InTiF5 [Immm] / r²SCAN+U+SOC / undoped a-axis Seebeck coefficient at 900 K 447 μV/K / Seebeck coefficient along b at zero doping and T = 900 K 889 μV/K / intrinsic Seebeck coefficient along the c axis at 900 K 1023 μV/K
Ca3GeS4 [Pmm2, orthorhombic] / HSE / ε∞ 6.37 / real part of the refractive index 2.52 / birefringence 0.287 / below-bandgap Fresnel reflectance 0.187 / electronic polarisability 27.8 Å³ per formula unit